Simulation summary

Q: What does r2SCAN give for the indium phosphide InP (F-43m) (fully relaxed (110)[001] shear deformation)?
A: The strain normal to the plane (at 21% shear strain) is 0.9 %, the strain normal to the plane (at 24.5% shear strain) is 1.9 %, the strain normal to the plane (at 26.2% shear strain) is 2.9 %, the strain normal to the plane (at 27.1% shear strain) is 3.4 % and the strain normal to the plane (at 28% shear strain) is 4.6 %.

Task: estimate the rev-vdW-DF2 result for the reaction CH2C(O)CHC(CH2)O* → CH2C(CH)O* + CH2CO* on Ni(111) (remark: not checked against measurements).
Answer: reaction energy (each species adsorbed separately) 0.86 eV

Q: What does one-shot HSE06 on r2SCAN+rVV10 orbitals and geometries give for a freestanding (101)-oriented tetragonal HfO2 (P42/nmc) thin film with a thickness of 5 cation layers (indices based on a 3.6 × 3.6 × 5.2 Å unit cell, -3% in-plane biaxial strain, no adsorbates) (remark: not checked against measurements; the k-mesh can miss a band edge)?
A: The ionisation energy (mean of both faces) is 8.24 eV, the electron affinity (mean of both faces) is 2.16 eV and the calculated band gap (counting any surface states) is 6.08 eV.

Q: What does r2SCAN+rVV10 give for a gain peak (mostly the bend of OH bonded to Mo) in the infrared difference spectrum (after less before, reacting groups only, field normal to the surface, 20 cm-1 line width) of the step O-MoCl4* + H2O → O-MoCl3(OH)* + HCl (earlier: MoCl5 binds at O-H and loses Cl as HCl) on low-cristobalite SiO2(101) (single-silanol coverage: 4.9 nm⁻²) (simulation cell of 1.6 nm²) (remark: such values missed their lab check in r2SCAN+rVV10; the product may have lower forms)?
A: The harmonic wavenumber is 1178 cm-1.

Q: What does optB88-vdW//r2SCAN+rVV10 give for the reaction BuPO3H2 → O2P(OH)Bu* + H* (by O-H scission; BuPO3H2 = butylphosphonic acid) on a-WO3 surface (4.1 OH nm⁻²) representing the native oxide of tungsten (supercell area of 1.46 nm²) (remark: r2SCAN+rVV10 missed its lab check on barriers; a lower path may exist; one patch of a glass that a learned potential made)?
A: The activation barrier (from the adsorbed state) is 0.48 eV and the transition-state energy (relative to the separated reactants) is -1.26 eV.

Q: What does B3LYP-D4/C-PCM give for the first transition state in the aqueous cleavage of the Hf-O bond of Hf(OH)3-OY(OH)2(H2O) (a cluster model of doped or mixed HfO2) by HF (3 further explicit waters, etchant at 1 mol/L, a path on which the metal first binds the new group; at this point: Hf-F forms)?
A: The Hf-O distance (bond to the leaving group) is 2.145 Å, the magnitude of the imaginary frequency is 70 cm-1, the Hf-F distance (forming bond) is 3.057 Å and the angle between the forming bond and the bond to the leaving group is 75 degrees.

Task: estimate the B2GP-PLYP-D3(BJ)//ωB97X-D3(BJ) result for gaseous TaCl4(dmae) (name: tetrachloro(2-dimethylaminoethoxo)tantalum) (remark: not checked against measurements).
Answer: vertical ionization energy 10.18 eV, adiabatic ionization energy 9.30 eV, vertical electron affinity 1.42 eV, adiabatic electron affinity 1.76 eV and anion vertical detachment energy 2.01 eV

Task: estimate the RPBE ΔSCF on r2SCAN+rVV10 geometries result for a surface Ru atom (bonded to 6 Al and 4 Ru, and to O of the adsorbate; level with the adsorbate-free surface's top heavy atom; one of 2 alike) beside adsorbed atomic O on pristine RuAl(110) (surface coverage 1.00 nm⁻²) (remark: its lab check passed, but had no case like this).
Answer: core-level Ru 3d5/2 binding-energy shift (relative to the substrate's own line) 0.34 eV

Q: What does optB88-vdW//r2SCAN+rVV10 give for the reaction Mo(CO)6 → Mo(CO)5* + CO* at a full inhibitor layer of hexanethiol (bound by HexSH → C6H13S* + ½ H2; 6.1 per nm²), less one molecule per cell, on bare tungsten(110) (supercell area of 1.48 nm²) (remark: not checked against measurements; the reference layer relaxed to a lower form)?
A: The reaction energy (from the separated reactants to the adsorbed products) is -0.51 eV.

Q: What does transition-state theory on CCSD(T)//PBE0-D3(BJ) with Lindemann falloff give for the gas-phase reaction Al(iPr-amd)Cl2 → Al(CH3)Cl2 + CH3CH(CH3)NCNCH(CH3)CH3 (iPr-amd: N,N'-diisopropylacetamidinate) (remark: the same calculation in ωB97M-V missed its lab check on main-group rates; the saddle lies below the separated products; a bond opens before this saddle, over an unknown barrier)?
A: The log10 of an upper bound on the rate constant in s⁻¹ (300 °C, in 100 Pa of N2) is -9.8.

Q: What does r2SCAN+rVV10 give for benzotriazole adsorbed on β-Si3N4(0001) with 6.0 F and 6.0 NH per nm² (coverage 0.67 per nm², intact)?
A: The shortest hydrogen bond (N-H···N, from the surface's H to the acceptor) is 2.06 Å.

Task: estimate the scalar-relativistic r2SCAN result for an isolated He⁰–Sb⁰ atom pair (lowest electronic state found, head-on collision, vs. center-of-mass energy) (remark: not checked against measurements).
Answer: distance of closest approach (at 1 eV) 2.132 Å, distance of closest approach (at 3 eV) 1.611 Å, distance of closest approach (at 10 eV) 1.210 Å, distance of closest approach (at 30 eV) 0.948 Å, distance of closest approach (at 100 eV) 0.681 Å and distance of closest approach (at 300 eV) 0.4612 Å

Task: estimate the optB88-vdW//rev-vdW-DF2 result for the reaction CH2CHC(O)CHCCC* + O* → CH2CC(O)CHCCC* + OH* on the Ir(211) surface (remark: the same calculation in rev-vdW-DF2 missed its lab check; the barrier may be far too high, as the path may not begin at the reactant's lowest pose).
Answer: activation barrier from the separately adsorbed reactants 2.29 eV

Q: What does DD-r2SCAN give for interstitial O in wurtzite GaN (P63mc) (net spin 1 μB at charge +1 and 0 μB at charge 0) (remark: the same atoms are lower as another defect; other motions may carry the capture; such barriers missed their lab check, and real ones can be far lower)?
A: The Marcus capture barrier (electron capture at charge +1) is 0.28 eV.

Q: What does harmonic transition-state theory on rev-vdW-DF2 give for *N2H4 + *Cl → *NH2NH + *HCl over Mo/N-terminated β-phase Mo2N(001) (remark: this method missed its lab check on barriers; a lower minimum lies just before the saddle; no saddle, and the path may rise further)?
A: The log10 of the forward rate constant in s⁻¹ (200 °C, per site at unit coverages) is -0.9, the log10 of the forward rate constant in s⁻¹ (300 °C, per site at unit coverages) is 1.8 and the log10 of the forward rate constant in s⁻¹ (400 °C, per site at unit coverages) is 3.6.

Q: What does PBE0-D3(BJ)//ωB97X-D3(BJ) give for the initial complex of BBr3 with AlCl3 on the gas-phase ligand-exchange pathway to BBr2Cl + AlBrCl2 (singlet state) (remark: not checked against measurements)?
A: The enthalpy at 298 K relative to the separated reactants is -34.8 kJ/mol.

Q: What does r2SCAN+rVV10 give for the reaction GeH4(g) → GeH3* + H* (dissociative adsorption; GeH3 goes to the Ge atom and H to the Si atom) at the two atoms of one dimer (bare Si and bare Ge) on bare silicon (001) wafer surface, 2×1 reconstructed (surface supercell of 2.36 nm²)?
A: The Ge-Ge distance at the transition state (a bond that the reaction forms) is 2.92 Å, the H-Si distance at the transition state (a bond that the reaction forms) is 1.58 Å, the Ge-H distance at the transition state (a bond that the reaction breaks) is 1.89 Å and the lower bound on the transition state's imaginary frequency is 218 cm-1.

Q: What does PBE0-D3(BJ)//ωB97X-D3(BJ) give for the gas-phase dissociation InCl2(OMe) → InCl2 + OCH3 (remark: not checked against measurements)?
A: The bond dissociation energy at 0 K is 2.64 eV.

Task: estimate the r2SCAN+rVV10 result for the band of the symmetric C-H stretch of CH3 bonded to Si (3 modes per cell) at the reacting site after the step O-H* + SiMe3(NMe2) → O-SiMe3* + HNMe2 on hydroxylated MgO(111), with 13.1 bridging OH per nm² (simulation cell of 0.9 nm²) (remark: not checked against measurements; the product may have lower forms).
Answer: infrared intensity (per cell, field normal to the surface) 3.2 km/mol

Q: What does ωB97M-V/C-PCM//B3LYP-D4 give for the aqueous cleavage of the Zr-O bond of Zr(OH)3-OZr(OH)3 (a cluster model of ZrO2) by HO2⁻ (keeping its O-O bond) (3 further explicit waters, etchant at 1 mol/L, a path on which the metal first binds the new group) (remark: this method missed its lab check; the metal has fewer neighbors than in many solids, so may react far more easily than its film; the metal may hold too few waters; ωB97M-V's barriers on metals are below measured ones; forms with a further bridge, which can be much lower, were left out)?
A: The Gibbs energy barrier at 25 °C (largest rise from the reactants or any minimum reached first) is 62.0 kJ/mol and the log10 of the Eyring rate per bond in s⁻¹ (25 °C, 1 mol/L of etchant) is 1.9.

Task: estimate the r2SCAN + a Boltzmann size-effect model result for Os2Al3 intermetallic (I4/mmm) (monocrystalline with (110) top facet, current flow in the plane of that facet and normal to [1-10], zero surface specularity) (remark: not checked against measurements; its bulk resistivity comes from a calculation that missed its lab check).
Answer: thin-film resistivity at 295 K (5 nm thick) 84.3 μΩ cm, thin-film resistivity at 295 K (10 nm thick) 63.4 μΩ cm and thin-film resistivity at 295 K (20 nm thick) 52.1 μΩ cm

Q: What does HSE06 on r2SCAN+rVV10 geometries give for zinc blende AlN doped with 8.33% Y on the cation sites (fully relaxed, single Al44Y4N48 SQS) (remark: not checked against measurements)?
A: The highest filled level relative to the wurtzite phase's (aligned at the anions) is -0.15 eV and the lowest empty level relative to the wurtzite phase's (aligned at the anions) is -0.89 eV.

Task: estimate the DD-PBE0 on HSE06 geometries result for an interstitial Os atom in diamond cubic Si (Fd-3m) (charge +1, spin 1/2, about D2d symmetry, nucleus: Si with 4 Si at 2.35 to 2.36 Å, 4.53 Å from the atom with the most spin, mean of 4 alike) (remark: sensitive to the k-mesh; the isotropic part lacks core polarization).
Answer: isotropic ²⁹Si hyperfine coupling a -22.2 MHz and axial ²⁹Si hyperfine coupling b (A∥ = a + 2b) -2.10 MHz

Task: estimate the PW6B95-D3(BJ)//ωB97X-D3(BJ) result for the gas-phase reaction MoOCl3 + SiH3N(CH3)2 → MoO(N(CH3)2)Cl2 + SiH3Cl (remark: not checked against measurements).
Answer: reaction enthalpy at 298 K -43.9 kJ/mol